1. a-HfO2 with a surface OH coverage of 6.7 per nm², HfCl4 adsorbed on a full inhibitor layer of 1-hexyne (bound by BuCCH + OH* → C6H9* + H2O; 5.0 per nm²), less one molecule per cell,, 1.19 nm² supercell: HSE06-D3(BJ)//r2SCAN+rVV10 (remark: not checked against measurements; it binds more strongly between the inhibitors; one patch of a glass that a learned potential made) molecular adsorption energy (negative if bound) -0.69 eV